Within r2SCAN+rVV10, PtAu2In2 (space group P-3m1) is found to have a ΔEf of -0.17 eV atom⁻¹.

Nb30Al6Sn18O (space group P-62m) (no spin) was studied in DFT-r2SCAN, where its ΔEf equals -0.26 eV atom⁻¹.

Within r2SCAN+rVV10, rhombohedral calcium hexafluoroplatinate (CaPtF6) (space group R-3, #148) is found to have a ΔEf of -2.60 eV atom⁻¹.

Within DFT-PBE, SrAlH4Cl (space group Pmmn) is found to have a ΔEf of -0.64 eV atom⁻¹.